First-principles data

RPBE//r²SCAN+rVV10 run on hydroxylated α-cristobalite SiO₂(101) (single silanols, 4.9 OH/nm²), reaction O-Si(SiCl3)Cl2* + H2 → O-SiH(SiCl3)Cl* + HCl (co-reactant's ligand exchange; following O-H* + Si2Cl6 → O-Si(SiCl3)Cl2* + HCl; the grafted Si is bonded to one O of the surface; SiCl3 = trichlorosilyl), A_cell = 1.63 nm² (remark: not checked against measurements) finished: initial-state adsorption energy ΔE_ads (negative if energetically favourable) = 0.06 eV, reaction energy from separated reactants to separated products = 0.81 eV, E(adsorbed products before desorption) − E(separated reactants) = 0.96 eV, energy of desorption of the volatile reaction product = -0.15 eV